Calculated properties

Formula, Space group, Case, Theory, Computed energy gap [eV]
(0 0 1) CePtZn surface, Pnma, 4.0 Å thick, GGA-PBEsol, 0.00
(0 0 1) trirutile WV2O6 surface, -, 12.9 Å thick, GGA-PBEsol, 0.00